Simulation summary

TM predicts that NiGaGe2O6 (R3) has a net magnetic moment μ of 0.18 μB/atom.

GGA-PBEsol predicts that tetragonal VBa$_2$O$_4$ (I4/mmm, #139) has a net magnetic moment μ of 0.11 μB/atom.

GGA-PBEsol gives orthorhombic Ag$_5$Mn (Amm2, #38) (remark: not the ground state) a net magnetic moment μ of 0.69 μB/atom.

HSE06 gives monoclinic CuNa$_2$F$_4$ (P2$_1$/c, #14) (+1.2% (010) biaxial strain) a net magnetic moment μ of 0.14 μB/atom.

In the lab, NiMnSb (F-43m) shows a saturation moment per atom of 1.28 μB (C1b). GGA-PBEsol gives half-Heusler NiMnSb (F-43m) a net magnetic moment μ of 1.33 μB/atom.

HSE06 predicts that tetragonal Pd$_{12}$MnHf$_3$ (P4/mmm, #123) (under +3% shear between [001] and [110]) has a net magnetic moment μ of 0.30 μB/atom.

HSE06 gives monoclinic TiScNa$_2$Se$_4$ (P2/m, #10) a net magnetic moment μ of 0.12 μB/atom.

r²SCAN gives L12 Fe3Ga (Pm-3m) (-1.5% uniaxial strain along [111]) a net magnetic moment μ of 1.81 μB/atom.

MGGAC gives tetragonal Co$_3$Fe (P4/mmm, #123) a net magnetic moment μ of 2.13 μB/atom.

In experiments on unstrained Ni (fcc, Fm-3m), the saturation moment per atom is 0.616 μB (ground state, T = 0). LDA gives hcp Ni (P6$_3$/mmc, #194) (-1% (10-10) biaxial strain) a net magnetic moment μ of 0.58 μB/atom.

LAK predicts that cubic BiFePb$_2$O$_6$ (Fm-3m, #225) has a net magnetic moment μ of 0.50 μB/atom.

WC gives FeAlSn (I4mm) (on the lattice of FeAlGe) a net magnetic moment μ of 0.26 μB/atom.

LDA predicts that beta-O (biaxially strained by +2% in the (0001) plane, cell otherwise fixed) has a net magnetic moment μ of 1.00 μB/atom.

r²SCAN gives orthorhombic V$_2$CrCN$_2$ (Fmmm, #69) (-0.5% (001) biaxial strain) (remark: doubtful) a net magnetic moment μ of 0.00 μB/atom.

GGA-PBEsol predicts that tetragonal PbFe$_7$ (I4/mmm, #139) has a net magnetic moment μ of 2.03 μB/atom.

BEEF-vdW predicts that tetragonal ZnRh$_5$Co$_4$ (P4/mmm, #123) has a net magnetic moment μ of 0.94 μB/atom.

GGA-PBEsol predicts that tetragonal InAu$_5$Co$_4$ (P4/mmm, #123) has a net magnetic moment μ of 0.66 μB/atom.

HSE06 gives orthorhombic CuCaO$_2$ (Pmmn, #59) a net magnetic moment μ of 0.25 μB/atom.

BEEF-vdW predicts that tetragonal Zn$_2$MnSrBaAs$_2$O$_2$ (I4mm, #107) (-0.5% (001) biaxial strain) has a net magnetic moment μ of 0.53 μB/atom.

GGA-PBEsol gives Pd3CoPtNi5 (Pm) (+3% biaxial strain in the (001) plane, other dimensions held) a net magnetic moment μ of 0.67 μB/atom.

GGA-PBEsol predicts that Ti4CrN4 (I4/m) (+2.4% biaxial strain in the (001) plane) has a net magnetic moment μ of 0.07 μB/atom.

GGA-PBEsol gives cubic CoNbSi (F-43m, #216) (using the MoCoSi cell parameters) a net magnetic moment μ of 0.00 μB/atom.

GGA-PBEsol predicts that hexagonal Co$_3$Ti$_3$Ge$_2$Si (P-62m, #189) (uniaxial strain ∥ [11-20]: -1%) has a net magnetic moment μ of 0.00 μB/atom.

LDA predicts that tetragonal Co$_2$NpSi$_2$ (I4/mmm, #139) (remark: not the ground state; doubtful: the run may have ended in a false, metastable or unconverged electronic or spin state) has a net magnetic moment μ of 0.03 μB/atom.